Simulation summary

- orthorhombic Mg$_4$Te$_3$S in #31, positive charge carriers (holes): HSE06 with spin–orbit coupling thermopower at 900 K for a doping level of 1e+18 cm⁻³ 733 μV K⁻¹, thermopower at 900 K for a doping level of 1e+19 cm⁻³ 535 μV K⁻¹, thermopower at 900 K for a doping level of 1e+20 cm⁻³ 338 μV K⁻¹, thermopower at 900 K for a doping level of 1e+21 cm⁻³ 149 μV K⁻¹